DFT results

Q: What does DFT (PBEsol) give for GaInPAs (space group #156) (under uniaxial strain of -2% in the [0001] direction)?
A: The energy relative to the unstrained cell is 4.052 meV/atom and the uniaxial stress, positive in tension is -2.653 GPa.

Q: What does PBE+D3(BJ) give for MoTiS4 (space group #187) ([11-20], [1-100] shear strain component = +1.5%)?
A: The energy relative to the unstrained cell is 0.764 meV/atom and the shear stress is 0.960 GPa.

Q: What does WC give for Mg2SSe (space group #115) ([110] axis strained by +1%, remaining dimensions unchanged)?
A: The energy relative to the unstrained cell is 0.351 meV/atom and the uniaxial stress, positive in tension is 0.646 GPa.

Q: What does DFT (PBEsol) give for CoCuSi2 (space group Pmc21) (+2.25% biaxial strain in the (001) plane, other dimensions held) (remark: doubtful)?
A: The energy relative to the unstrained cell is 12.86 meV/atom.

Task: estimate the rigid-ion Morse (force field) result for GeSi2O6 (space group C2) (+1% biaxial strain in the (001) plane).
Answer: energy relative to the unstrained cell 0.610 meV/atom and mean in-plane stress, positive in tension 0.703 GPa

Task: estimate the MACE-MPA-0 (machine-learned potential) result for ZnS (space group #186) (+3% biaxial strain parallel to (0001)).
Answer: energy relative to the unstrained cell 15.77 meV/atom and mean in-plane stress, positive in tension 3.955 GPa

Q: What does PET-OMAD-S (machine-learned potential) give for cubic Laves phase NaAu2 (under uniaxial strain of -1.5% in the [110] direction)?
A: The energy relative to the unstrained cell is 1.229 meV/atom and the uniaxial stress, positive in tension is -1.415 GPa.

Task: estimate the rigid-ion Morse (force field) result for Ge3SiO8 (space group #65) (+0.5% biaxial strain parallel to (001)).
Answer: energy relative to the unstrained cell 0.678 meV/atom and mean in-plane stress, positive in tension 2.352 GPa

Task: estimate the DFT (PBEsol) result for Nb2SrBaO6 (space group #123) (-2.25% biaxial (001) strain at constant perpendicular cell length) (remark: doubtful).
Answer: energy relative to the unstrained cell 21.11 meV/atom

Q: What does optB88-vdW give for P2Se5 (space group #43) (+2.4% biaxial (100) strain at constant perpendicular cell length)?
A: The energy relative to the unstrained cell is 2.386 meV/atom and the mean in-plane stress, positive in tension is 0.501 GPa.

Task: estimate the DFT (PBE) result for cubic perovskite MgKF3 (space group #221) (+1.2% biaxial strain parallel to (001)).
Answer: energy relative to the unstrained cell 1.170 meV/atom and mean in-plane stress, positive in tension 1.561 GPa

Q: What does DFT (PBEsol) give for AlGaSc3N5 (space group #107) (-0.75% biaxial strain parallel to (001))?
A: The energy relative to the unstrained cell is 1.672 meV/atom and the mean in-plane stress, positive in tension is -3.275 GPa.

Task: estimate the PET-OMat-S (machine-learned potential) result for Ga2TeS (space group R-3m) (+1% biaxial strain in the (10-10) plane, other dimensions held).
Answer: energy relative to the unstrained cell 1.483 meV/atom and mean in-plane stress, positive in tension 1.045 GPa

Q: What does DFT (PBEsol) give for Sn2KRbO3 (space group #166) (+0.5% biaxial strain parallel to (0001))?
A: The energy relative to the unstrained cell is 0.230 meV/atom and the mean in-plane stress, positive in tension is 0.521 GPa.

Task: estimate the DFT (LDA) result for TiV4Si3 (space group I4/mcm) (+2.4% biaxial strain in the (001) plane, other dimensions held).
Answer: energy relative to the unstrained cell 22.18 meV/atom and mean in-plane stress, positive in tension 11.07 GPa

Q: What does DFT (r2SCAN) give for GeSi3 (space group P-4m2) (-1.5% biaxial strain in the (100) plane)?
A: The energy relative to the unstrained cell is 6.333 meV/atom and the mean in-plane stress, positive in tension is -3.287 GPa.

Task: estimate the rSCAN result for Sn2SeTe (space group #8) (under uniaxial strain of -1.5% in the [001] direction).
Answer: energy relative to the unstrained cell 1.026 meV/atom and uniaxial stress, positive in tension -0.676 GPa

Q: What does GFN1-xTB (tight binding) give for Ge7Sn (space group #156) (+3% biaxial strain parallel to (0001))?
A: The energy relative to the unstrained cell is 15.41 meV/atom and the mean in-plane stress, positive in tension is 3.191 GPa.

Q: What does PET-OMat-S+D3(BJ) (machine-learned potential) give for In3P2As (space group Cm) (-1% biaxial strain in the (001) plane)?
A: The energy relative to the unstrained cell is 1.863 meV/atom and the mean in-plane stress, positive in tension is -1.161 GPa.

Task: estimate the DFT (PBEsol) result for HfCs2S3 (space group #11) (under uniaxial strain of -1.5% in the [001] direction).
Answer: energy relative to the unstrained cell 0.931 meV/atom and uniaxial stress, positive in tension -0.653 GPa

Q: What does PET-OMAD-S (machine-learned potential) give for ScIn2AlN4 (space group P4mm) (+1.6% uniaxial strain along [110])?
A: The energy relative to the unstrained cell is 2.114 meV/atom and the uniaxial stress, positive in tension is 3.596 GPa.

Q: What does DFT (PBEsol) give for In2SbAs (space group #115) (+3% biaxial (001) strain at constant perpendicular cell length)?
A: The energy relative to the unstrained cell is 15.74 meV/atom and the mean in-plane stress, positive in tension is 2.823 GPa.

Q: What does DFT (PBEsol) give for Al2PAs (space group #160) (+2.25% biaxial strain parallel to (11-20))?
A: The energy relative to the unstrained cell is 10.68 meV/atom and the mean in-plane stress, positive in tension is 3.492 GPa.

Q: What does SevenNet-0 (machine-learned potential) give for Pt3Fe2 (space group #166) (-1.5% biaxial (0001) strain at constant perpendicular cell length)?
A: The energy relative to the unstrained cell is 21.69 meV/atom and the mean in-plane stress, positive in tension is -18.11 GPa.